| compound | symmetry | theory | result |
|---|---|---|---|
| IrRuNiNb | Pmmm | r2SCAN meta-GGA | interband ε2 (0.5 eV) 45; interband ε2 (0.75 eV) 37; interband ε2 (1 eV) 40; interband ε2 (1.25 eV) 36; interband ε2 (1.5 eV) 45; interband ε2 (2 eV) 49 |
| ZnGa2Bi2 | P4/mbm | r2SCAN meta-GGA | interband ε2 (3 eV) 5.8; interband ε2 (5 eV) 4.5 |
| CrMo<sub>3</sub>V<sub>2</sub> | Cmmm | r2SCAN meta-GGA | interband ε2 (3 eV) 26; interband ε2 (5 eV) 15 |
| Ni<sub>9</sub>Cr<sub>2</sub>Ti | P4/mmm | r2SCAN meta-GGA | interband ε2 (0.5 eV) 78; interband ε2 (0.75 eV) 61; interband ε2 (1 eV) 41; interband ε2 (1.25 eV) 38; interband ε2 (1.5 eV) 41; interband ε2 (2 eV) 43 |
| Ga<sub>2</sub>Au<sub>3</sub>Ba | Cmcm | r2SCAN meta-GGA | interband ε2 (3 eV) 11; interband ε2 (5 eV) 5.2 |
| CsCl-type FeTi | - | r2SCAN meta-GGA | interband ε2 (0.5 eV) 16; interband ε2 (0.75 eV) 18; interband ε2 (1 eV) 18; interband ε2 (1.25 eV) 17; interband ε2 (1.5 eV) 21; interband ε2 (2 eV) 39 |
| La2IrTe | R3m | r2SCAN+rVV10 | interband ε2 (3 eV) 18; interband ε2 (5 eV) 7.9 |
| SnY<sub>3</sub>B | Pm-3m | r2SCAN meta-GGA | interband ε2 (0.5 eV) 25; interband ε2 (0.75 eV) 19; interband ε2 (1 eV) 17; interband ε2 (1.25 eV) 17; interband ε2 (1.5 eV) 16; interband ε2 (2 eV) 17 |
| Sn<sub>3</sub>Cu<sub>2</sub>Ca<sub>3</sub> | C2/m | r2SCAN meta-GGA | interband ε2 (3 eV) 9.3; interband ε2 (5 eV) 5.6 |
| LaCo2Ge | P63/mmc | r2SCAN meta-GGA | interband ε2 (3 eV) 10; interband ε2 (5 eV) 7.0 |
| AmCuOS | P4/nmm | r2SCAN meta-GGA | interband ε2 (0.5 eV) 8.8; interband ε2 (0.75 eV) 5.4; interband ε2 (1 eV) 4.0; interband ε2 (1.25 eV) 2.6; interband ε2 (1.5 eV) 2.0; interband ε2 (2 eV) 1.2 |
| Ag2Zn7Al2 | C2/m | r2SCAN meta-GGA | interband ε2 (3 eV) 13; interband ε2 (5 eV) 2.4 |
| Pd<sub>4</sub>Sr<sub>2</sub>GeP<sub>3</sub> | P-4m2 | r2SCAN meta-GGA | interband ε2 (0.5 eV) 64; interband ε2 (0.75 eV) 38; interband ε2 (1 eV) 28; interband ε2 (1.25 eV) 23; interband ε2 (1.5 eV) 17; interband ε2 (2 eV) 9.4 |
| Sn<sub>2</sub>AlLa<sub>2</sub> | C2/m | r2SCAN meta-GGA | interband ε2 (3 eV) 15; interband ε2 (5 eV) 8.6 |
| Zn<sub>2</sub>AgMgBa | Imm2 | r2SCAN meta-GGA | interband ε2 (3 eV) 6.7; interband ε2 (5 eV) 3.0 |
| Zn<sub>2</sub>MgLa | P6<sub>3</sub>/mmc | r2SCAN meta-GGA | interband ε2 (3 eV) 9.0; interband ε2 (5 eV) 5.7 |
| In<sub>8</sub>Mg<sub>4</sub>Sr | I4/mmm | r2SCAN meta-GGA | interband ε2 (3 eV) 8.7; interband ε2 (5 eV) 1.7 |
| ZnZr<sub>2</sub>N | Cmcm | r2SCAN meta-GGA | interband ε2 (3 eV) 11; interband ε2 (5 eV) 8.1 |
| Zr<sub>2</sub>S<sub>3</sub> | P2<sub>1</sub>/m | r2SCAN meta-GGA | interband ε2 (0.5 eV) 33; interband ε2 (0.75 eV) 34; interband ε2 (1 eV) 35; interband ε2 (1.25 eV) 22; interband ε2 (1.5 eV) 12; interband ε2 (2 eV) 3.4 |
| CaNbO3 | Pnma | r2SCAN meta-GGA | interband ε2 (3 eV) 0.10; interband ε2 (5 eV) 1.8 |
| La2ZrTiIr2 | Ibam | r2SCAN meta-GGA | interband ε2 (3 eV) 16; interband ε2 (5 eV) 11 |
| Ni<sub>2</sub>Ti<sub>2</sub>Sc | P4/mbm | r2SCAN meta-GGA | interband ε2 (3 eV) 18; interband ε2 (5 eV) 8.1 |
| Zn<sub>3</sub>CoZr<sub>2</sub> | R-3m | r2SCAN meta-GGA | interband ε2 (0.5 eV) 51; interband ε2 (0.75 eV) 45; interband ε2 (1 eV) 42; interband ε2 (1.25 eV) 36; interband ε2 (1.5 eV) 30; interband ε2 (2 eV) 17 |
| La2Ir3AuSn4 | P-4m2 | r2SCAN meta-GGA | interband ε2 (3 eV) 8.9; interband ε2 (5 eV) 8.1 |